DFT results

When Al2CN2Ti5 (R-3m) is calculated with DFT-r2SCAN, the E_f is -1.22 eV per atom. We ran r²SCAN+rVV10 on the (001) surface of Mg3MnTe4 (P-4m2) and found that its specific surface energy is 0.61 J m-2. We ran DFT-r2SCAN on the (100) surface plane of Cr-Re compound Cr4Re (I4/m) and found that its vacuum work function is 4.14 eV. We ran r²SCAN+U on Sr16Ni15FeO48 (strontium nickel iron oxide) (Cm) and found that its E_f is -1.89 eV per atom. We ran optB86b-vdW on orthorhombic PdS2 (Pbca) and found that its total magnetic moment per atom is 0.00 μ_B/atom. When a neutral O vacancy in LaAlTeO6 (P-31c) is calculated with DFT-r2SCAN, the ΔM_tot per vacancy is 0.00 μ_B. We ran DFT-r2SCAN on cubic Gd2O3 and found that its modulus of elasticity in shear is 59 GPa and its modulus of elasticity is 155 GPa. In the lab, it shows a shear modulus of 55 GPa (cubic, 293 K) and a Young's modulus of 124 GPa (cubic). We ran DFT-r2SCAN on the (110) surface plane of Dy2Rh6B (dysprosium rhodium boride) (Fm-3m) and found that its specific surface energy is 2.20 J m-2. We ran DFT-PBEsol on Cu4SiP8 (I41/a) and found that its modulus of elasticity in shear is 58 GPa and its modulus of elasticity is 147 GPa. When RbCuF4 (rubidium copper fluoride) (I4/mcm) is calculated with r²SCAN+U, the density is 3.65 g/cm3 and the decomposition energy (negative if stable) is 63 meV per atom. We ran the study of a defect (r²SCAN+rVV10, against HSE06's band edges) on interstitial C in Cu2In2STe3 (C2) and found that its mid-gap defect formation energy in the most favourable chemical-potential limit is 4.14 eV and its midgap interstitial formation energy E_form relative to the elemental phase is 4.14 eV. When HfSbH (P-6m2) is calculated with DFT-r2SCAN, the cell volume per atom is 16.0 Å^3/atom. We ran a hydrogen-like model (on r²SCAN's band mass) on interstitial Sr in BaSrTi2O6 (I4mm) (remark: a hydrogen-like estimate) and found that its donor level below the CBM (HSE06) is 0.00 eV and its HSE06 depth of the defect's deepest level from the nearer band edge is 0.00 eV. We ran r²SCAN+rVV10 on Ag3InI6 (C2) and found that its calculated energy gap is 1.59 eV. We ran r²SCAN+U on Li2MnF4 (lithium manganese fluoride) (C2/c) and found that its modulus of elasticity in shear is 16 GPa and its modulus of elasticity is 43 GPa. When Cs2ZrAs2 (Ibam) is calculated with DFT-r2SCAN, the modulus of elasticity in shear is 5 GPa and the modulus of elasticity is 15 GPa.